Computed values

crystal, symmetry, system, theory, remark, result
HfCd, P4/nmm, -, r²SCAN + Boltzmann transport with electron-phonon scattering, this method missed its lab check, "electrical resistivity due to phonon scattering at 295 K, current along a 18.6 micro-ohm cm; electrical resistivity due to phonon scattering at 295 K, current along c 26.6 micro-ohm cm; 295 K lattice-scattering resistivity ρph (harmonic mean over the three principal axes) 20.7 micro-ohm cm; electron mean free path at 295 K, ρλ/ρph 7.33 nm"
a-InZnO (In:Zn = 2:1), -, "O atom (bonded to 4 In; 2.46 Å from the defect) at an O vacancy holding one H (charge -1; as H on metal; the missing O was bonded to 3 In and 1 Zn; nearest metals Zn at 1.8 Å, In at 1.8 Å, In at 2.2 Å, Zn at 2.9 Å and In at 3.2 Å)", r2SCAN, "not checked against measurements; a learned potential made the glass; it may ionize in a larger cell; metals trap two of the electrons, and in HSE06 such forms are almost never as stable as charge +1; without the cell's charged background, about 0.2 eV higher per unit of positive charge; with the core hole its sign may differ", "O 1s binding energy shift without final-state effects, relative to the O average in the defect-free film 0.04 eV; initial-state O 1s core-level shift (CLS) from the same atom's binding energy in the pristine structure -0.11 eV"
substitutional N on the O site in amorphous In-Ga-O (In:Ga = 2:1), -, "oxygen site, original nearest neighbors: Ga 1.81 Å, In 2.14 Å, In 2.28 Å", HSE06 (relaxed in HSE06), "a learned potential made the glass; not checked against measurements, and a related check on crystals missed; one site in one model", donor ionization energy (0/+) 0.97 eV; transition level ε(-/0) measured down from the CBM 0.34 eV; transition level ε(-/+) measured from the VBM 2.02 eV; transition level ε(0/+) measured from the VBM 1.71 eV; acceptor ionization energy (-/0) 2.33 eV
bare Ru(0001) vs. a-Al2O3 (7.2 OH/nm²), -, "initial uptake of tricarbonyl(trimethylenemethane)ruthenium after the inhibitor acetic acid (100 Pa; a layer with a one-molecule gap in each cell wherever it stays), precursor pressure of 10 Pa", transition-state theory on r²SCAN+rVV10 (no better than guessing on published processes), "this method missed its lab check on sticking probabilities; first steps on ideal surfaces, not a film's selectivity; one patch of a glass that a learned potential made; the slab has a lower form; this approach missed its lab check on selectivity; uptake on Al2O3 is rough; uptake on Ru(0001) is rough", "lg of the substrate-to-substrate uptake rate ratio, Ru(0001) divided by Al2O3, T = 150 °C -0.7; lg of the substrate-to-substrate uptake rate ratio, Ru(0001) divided by Al2O3, T = 250 °C -0.5; lg of the substrate-to-substrate uptake rate ratio, Ru(0001) divided by Al2O3, T = 350 °C -0.3"
amorphous In-Ga-Zn oxide (In:Ga:Zn = 2:2:1), -, "O atom (neighbours Ga at 1.84 Å (which has 4 O), Ga at 1.88 Å (4 O), In at 2.14 Å (6 O)), defect-free, quenched sample 8", r2SCAN, not checked against measurements; a learned potential made the glass, "O 1s binding energy shift without final-state effects, relative to the O average in the defect-free film 0.72 eV"
amorphous HfO2 with 6.7 OH per nm², -, "reaction [C2H3O2]* + Ru(tmm)(CO)3 → [C2H3O2]Ru(tmm)(CO)2* + CO (Ru(tmm)(CO)3 = tricarbonyl(trimethylenemethane)ruthenium) at a full inhibitor layer of acetic acid (bound by AcOH + OH* → C2H3O2* + H2O; 6.7 per nm²), 1.19 nm² cell", rev-vdW-DF2//r²SCAN+rVV10, not checked against measurements; an unconfirmed saddle; one patch of a glass that a learned potential made, ΔE‡ relative to the separated reactants 1.34 eV; energy barrier with respect to the adsorbed state 1.90 eV
Rh, Fm-3m, "N atoms randomly occupying interstitial sites, defect-to-lattice-site ratio 12.0:100", PBEsol, -, mass density 12.0 g/cm3; volume dilatation referred to a perfect lattice of as many sites (uncertain by no less than 0.5 percentage points) 7.4 %
bare Ru(0001), -, "triethylaluminium adsorbed on a full inhibitor layer of aniline (bound by aniline → C6H6N* + ½ H2; 1.9 per nm²), 1.57 nm² cell", r²SCAN+rVV10, not checked against measurements, molecular adsorption energy (negative if bound) -1.88 eV
"bare, unpassivated (110) RuAl", -, "C atom (bonded to 3 H and N) of intact adsorbed MeNH2, surface concentration Γ = 1.00 nm⁻²", RPBE ΔSCF on r²SCAN+rVV10 geometries, not checked against measurements, "core-level C 1s binding-energy shift (relative to C bonded to 3 H and N in gaseous MeNH2, after adding the adsorbate-free surface's work function) -1.01 eV"
Zr(NMe2)4 adsorbed on bare Mo(110), -, "intact molecule, surface coverage 0.89 nm^-2", rev-vdW-DF2, -, d_min(Zr_ads-Mo_surf) 2.97 angstrom
4H-CSi, -, "B_{Si}–V_{Si} center, Si(h)–Si(h) pair, M = 3 μB (q = -2), M = 2 μB (q = -3), metastable at q = -3", r2SCAN, the spin is unsure; the pair isn't bound at some charges; this method missed its lab check, transition level ε(3-/2-) measured from the VBM 2.35 eV; transition level ε(3-/2-) measured down from the CBM 0.26 eV
gaseous IrF3(OH)⁻, -, "triplet, anion of: trifluoro(hydroxo)iridium", ωB97X-D3(BJ), -, net atomic charge of iridium in the Hirshfeld scheme 0.28 e; least positive fluorine partial atomic charge (Hirshfeld) -0.35 e; most positive fluorine Hirshfeld atomic charge -0.34 e; OH group charge (Hirshfeld) -0.25 e; Hirshfeld atomic spin population of iridium 1.57; lowest Hirshfeld spin population (Nα − Nβ) on one F atom 0.06
zinc-blende GaAs, F-43m, "vacancy of As next to a vacancy of Ga, charge -1, spin 1/2, about Cs symmetry, nucleus: As with 4 Ga at 2.45 to 2.46 Å, 6.22 Å from the atom with the most spin", r²SCAN on HSE06 geometries, this charge is never the stable one; the isotropic part lacks core polarization; in a test radical the isotropic part was over 25% off the all-electron value, A_iso(⁷⁵As) 37.2 MHz; axial hyperfine interaction parameter b for ⁷⁵As (where A∥ = a + 2b) 5.42 MHz
Cu5Lu, F-43m, r2SCAN lattice parameters and atomic positions, PBEsol + Boltzmann transport with a constant relaxation time, the same calculation in r2SCAN missed its lab check on Hall coefficients for a constant mean free path, initial slope dρ_H/dB of the ordinary Hall resistivity at 295 K (negative if electron-like) 2.79 ×10⁻¹⁰ m³/C
α-cristobalite SiO2(101) slab bearing 4.9 single silanols (≡Si-OH) per square nanometer of surface, -, "band of the bend of OH bonded to Si (mixed with the Si-O stretch of OH bonded to Si; motion of the slab's own bonds; the highest in wavenumber of 3 such; one mode per cell) at the reacting site after the step Hf-O-H* + ZrCl4 → Hf-O-ZrCl3* + HCl (earlier: HfCl4 binds at O-H and loses Cl as HCl, then H2O replaces the grafted group's Cl with OH, releasing HCl (three times)), computational cell 1.6 nm² in area", r²SCAN+rVV10, such values missed their lab check in r2SCAN+rVV10; the product may have lower forms, harmonic frequency ω 1002 cm^-1
Hg3Tl, Pm-3m, r2SCAN lattice parameters and atomic positions, LAK + Boltzmann transport with a constant relaxation time, the same calculation in r2SCAN missed its lab check on Hall coefficients for a constant mean free path, initial slope dρ_H/dB of the ordinary Hall resistivity at 295 K (negative if electron-like) -4.56 ×10⁻¹⁰ m³/C
gaseous ZrF(NMe2)⁺, -, "doublet, cation of: (dimethylamido)fluorozirconium", ωB97X-D3(BJ), -, d(Zr–F) 1.860 angstrom; d(Zr–N) 1.921 angstrom; F-Zr-N bond angle 106 deg
the reaction CHCHCHCHCHCHCCH* → CHCHCHCHCCH* + C2H2* on Al-terminated θ-CuAl2(001), -, -, harmonic transition-state theory on optB88-vdW//rev-vdW-DF2, the same calculation in rev-vdW-DF2 missed its lab check on barriers; the surface itself rearranges, "log10 of the rate constant of the forward reaction in s⁻¹ at 200 °C -2.1; log10 of the rate constant of the forward reaction in s⁻¹ at 300 °C 0.7; log10 of the rate constant of the forward reaction in s⁻¹ at 400 °C 2.7; log10 of the reverse rate constant in s⁻¹ at 300 °C, per site at unit coverages 0.8"
gas-phase dissociative ionization e⁻ + MoCpMe → MoMe⁺ + Cp + 2 e⁻, -, -, ωB97M-V//ωB97X-D3(BJ), not checked against measurements, thermochemical threshold at 0 K 10.49 eV
anatase TiO2 supercell of 8 formula units with 1 Mg and 1 W substituting for Ti, -, "lowest-energy config. found, stress = 0, SG P-42m, ideal anatase axes, a ≤ b", PBEsol, the same calculation in PBEsol on the r2SCAN+rVV10 structure missed its lab check, electronic dielectric constant along a 6.21; ε∞ (E ∥ b) 6.21; optical dielectric constant along the c axis 5.76
bare (111)-oriented copper surface, -, "ordered monolayer of the sulfonic acid C18H38O3S (R-SO3H → RSO3* + ½ H2, R = octadecyl)", r²SCAN+rVV10 on rev-vdW-DF2 geometries, "not checked against measurements; a small difference, which magnifies errors", grafting energy per additional molecule between grafting densities of 3.64 and 4.55 nm⁻² (negative = favourable) -3.1 eV; grafting energy per additional molecule between grafting densities of 4.55 and 5.21 nm⁻² (negative = favourable) -2.4 eV
gas-phase reaction Mo(NtBu)2F2 → Mo(NtBu)2F + F, -, -, a collision-limit estimate on ωB97M-V//PBE0-D3(BJ), not checked against measurements, "log10(k∞,max/s⁻¹) at 200 °C -39.5; log10(k∞,max/s⁻¹) at 300 °C -29.5; log10(k∞,max/s⁻¹) at 400 °C -22.4"
amorphous 4:2:3 indium-gallium-zinc oxide, -, "O atom (bonded to 2 In, 2 Ga and 1 Zn at 1.83 to 2.57 Å), pristine, quenched model 5", r²SCAN with semicore states, such values missed their lab check; a learned potential made the glass, C_Q(¹⁷O) -2.51 MHz
amorphous InGaZnO4 capped with amorphous Al2O3, -, "O atom (bonded to 1 C at 1.40 Å, 1 Ga at 2.02 Å and 1 Al at 2.03 Å; bonded to the added C; 0.2 Å into the amorphous InGaZnO4 from the interface) at C on O's site with added H (charge +4; spin moment 1 μB; 0.4 Å into the amorphous InGaZnO4 from the interface) in a stack", HSE06 ΔSCF, atoms' shifts narrowly missed their lab check; one small model of the interface; the mean of any spin-split line; includes a wider rearrangement of the stack; atoms move off their sites; a lower structure may be missing, O 1s binding energy shift relative to the average inside the defect-free amorphous InGaZnO4 1.78 eV